{"compound": "Be1 N2 O6", "space_group": "I-42d", "system": "(112)-oriented surface", "method": "r²SCAN+rVV10", "remark": "may be polar", "surface energy per unit area [J/m^2]": 0.41}
{"compound": "Al1 La1 O6 Te1", "space_group": "P-31c", "method": "HSE06", "total magnetic moment per atom [μB/atom]": 0.00}
{"compound": "CoIr2", "space_group": "P63/mmc", "system": "(0001) surface, slab: large", "method": "r2SCAN", "F adsorption energy (r2SCAN) [eV]": 0.50}
{"compound": "Mg4 O5 V1", "space_group": "I4/m", "method": "HSE06", "volume per atom [Å^3/atom]": 9.4}